crystal  system  functional  mean Al-Ti bond length between added atoms and substrate [angstrom]  mean Ir-Ti bond length between added atoms and substrate [angstrom]
Ti adatom on CsCl-type IrAl(110), one per surface cell  101 Å² surface supercell  r²SCAN  2.82  2.35